Simulation summary

chalcopyrite MgGeAs2; r²SCAN + spin-orbit coupling; undoped electrical conductivity over relaxation time at 600 K 2.8e-05 ×10¹⁸ per Ω m s; undoped electrical conductivity over relaxation time at 900 K 0.0029 ×10¹⁸ per Ω m s
Sr2MgSb2 (space group No. 36); HSE06 + spin-orbit coupling; σ_a/τ (undoped, 600 K) 8.3e-05 ×10¹⁸ per Ω m s; σ_a/τ (undoped, 900 K) 0.0070 ×10¹⁸ per Ω m s; σ_bb/τ at zero doping and T = 600 K 2.8e-05 ×10¹⁸ per Ω m s; σ_bb/τ at zero doping and T = 900 K 0.0022 ×10¹⁸ per Ω m s; σ_c/τ (undoped, 600 K) 3e-05 ×10¹⁸ per Ω m s; σ_c/τ (undoped, 900 K) 0.0024 ×10¹⁸ per Ω m s
CaZn2As2 (space group P-3m1); r²SCAN + spin-orbit coupling (remark: The undoped crystal's own electrons and holes change the coefficient by 10 μV/K or more up to 10¹⁸ per cm³ at 900 K, and the second set's often at heavier doping and lower temperature too. Those values hang on the gap, and on giving electrons and holes the same relaxation time. r2SCAN usually makes a gap too narrow. HSE06 gives these bands a gap of 1.18 eV); undoped electrical conductivity over relaxation time at 600 K 0.0023 ×10¹⁸ per Ω m s; undoped electrical conductivity over relaxation time at 900 K 0.062 ×10¹⁸ per Ω m s
Li2SnSe3 (space group No. 9); r²SCAN + spin-orbit coupling; ratio of electrical conductivity to relaxation time along the highest-conductivity axis at 900 K without doping 0.00036 ×10¹⁸ per Ω m s; σ_2/τ (undoped, 900 K) 0.00013 ×10¹⁸ per Ω m s; undoped conductivity-to-relaxation-time ratio in the third most conductive principal direction at 900 K 7.7e-05 ×10¹⁸ per Ω m s
beta-SnSe (space group Cmcm); HSE06 + spin-orbit coupling; σ_a/τ (undoped, 300 K) 0.00019 ×10¹⁸ per Ω m s; σ_a/τ (undoped, 600 K) 0.044 ×10¹⁸ per Ω m s; σ_a/τ (undoped, 900 K) 0.37 ×10¹⁸ per Ω m s; σ_bb/τ at zero doping and T = 300 K 0.00035 ×10¹⁸ per Ω m s; σ_bb/τ at zero doping and T = 600 K 0.081 ×10¹⁸ per Ω m s; σ_bb/τ at zero doping and T = 900 K 0.71 ×10¹⁸ per Ω m s
ZnP (space group Pbca); r²SCAN + spin-orbit coupling (remark: The undoped crystal's own electrons and holes change the coefficient by 10 μV/K or more up to 10¹⁸ per cm³ at 900 K, and the second set's often at heavier doping and lower temperature too. Those values hang on the gap, and on giving electrons and holes the same relaxation time. r2SCAN usually makes a gap too narrow. HSE06 gives these bands a gap of 1.41 eV); undoped electrical conductivity over relaxation time at 600 K 0.00040 ×10¹⁸ per Ω m s; undoped electrical conductivity over relaxation time at 900 K 0.022 ×10¹⁸ per Ω m s
Bi2Ge2Te5 (space group R3m); HSE06 + spin-orbit coupling; undoped electrical conductivity over relaxation time at 300 K 4.9 ×10¹⁸ per Ω m s; undoped electrical conductivity over relaxation time at 600 K 8.2 ×10¹⁸ per Ω m s; undoped electrical conductivity over relaxation time at 900 K 11 ×10¹⁸ per Ω m s
SrSnS2 (space group P21/c); r²SCAN + spin-orbit coupling; undoped electrical conductivity over relaxation time at 900 K 0.00051 ×10¹⁸ per Ω m s
Zn2SnSiN4 (space group No. 31); r²SCAN + spin-orbit coupling; σ_a/τ (undoped, 900 K) 0.00051 ×10¹⁸ per Ω m s; σ_bb/τ at zero doping and T = 900 K 0.00030 ×10¹⁸ per Ω m s; σ_c/τ (undoped, 900 K) 0.00037 ×10¹⁸ per Ω m s
Nb2Rh2InSb (space group No. 122); r²SCAN + spin-orbit coupling (remark: The undoped crystal's own electrons and holes change the coefficient by 10 μV/K or more up to 10¹⁸ per cm³ at 600 K and up to 10¹⁹ at 900 K, and the second set's often at heavier doping and lower temperature too. Those values hang on the gap, and on giving electrons and holes the same relaxation time. HSE06 gives these bands a gap of 0.82 eV); undoped electrical conductivity over relaxation time at 300 K 0.00023 ×10¹⁸ per Ω m s; undoped electrical conductivity over relaxation time at 600 K 0.059 ×10¹⁸ per Ω m s; undoped electrical conductivity over relaxation time at 900 K 0.49 ×10¹⁸ per Ω m s
Cs2LiVS4 (space group No. 70); r²SCAN + spin-orbit coupling; undoped electrical conductivity over relaxation time at 900 K 7.1e-05 ×10¹⁸ per Ω m s
ScSbSe3 (space group P21/m); HSE06 + spin-orbit coupling; undoped electrical conductivity over relaxation time at 600 K 0.00016 ×10¹⁸ per Ω m s; undoped electrical conductivity over relaxation time at 900 K 0.0083 ×10¹⁸ per Ω m s
Ca5As3F (space group No. 140); HSE06 + spin-orbit coupling; σ_a/τ (undoped, 900 K) 0.00079 ×10¹⁸ per Ω m s; σ_c/τ (undoped, 900 K) 0.00043 ×10¹⁸ per Ω m s
Ag2CdSiSe2S2 (space group No. 42); HSE06 + spin-orbit coupling; σ_a/τ (undoped, 900 K) 0.00055 ×10¹⁸ per Ω m s; σ_bb/τ at zero doping and T = 900 K 0.00047 ×10¹⁸ per Ω m s; σ_c/τ (undoped, 900 K) 0.00034 ×10¹⁸ per Ω m s
ordered In1.5Al0.5F3 (space group No. 69); r²SCAN + spin-orbit coupling (remark: The undoped crystal's own electrons and holes change the coefficient by 10 μV/K or more up to 10¹⁸ per cm³ at 900 K, and the second set's often at heavier doping and lower temperature too. Those values hang on the gap, and on giving electrons and holes the same relaxation time. r2SCAN usually makes a gap too narrow. HSE06 gives these bands a gap of 1.75 eV); undoped electrical conductivity over relaxation time at 600 K 6.2e-05 ×10¹⁸ per Ω m s; undoped electrical conductivity over relaxation time at 900 K 0.0069 ×10¹⁸ per Ω m s
BeZnSn2As4 (space group No. 121); r²SCAN + spin-orbit coupling (remark: The undoped crystal's own electrons and holes change the coefficient by 10 μV/K or more up to 10¹⁸ per cm³ at 600 K and up to 10¹⁹ at 900 K, and the second set's often at heavier doping and lower temperature too. Those values, of which some even have their sign reversed, hang on the gap, and on giving electrons and holes the same relaxation time. r2SCAN usually makes a gap too narrow. HSE06 gives these bands a gap of 0.73 eV); σ_a/τ (undoped, 300 K) 0.00064 ×10¹⁸ per Ω m s; σ_a/τ (undoped, 600 K) 0.079 ×10¹⁸ per Ω m s; σ_a/τ (undoped, 900 K) 0.57 ×10¹⁸ per Ω m s; σ_c/τ (undoped, 300 K) 0.00050 ×10¹⁸ per Ω m s; σ_c/τ (undoped, 600 K) 0.068 ×10¹⁸ per Ω m s; σ_c/τ (undoped, 900 K) 0.49 ×10¹⁸ per Ω m s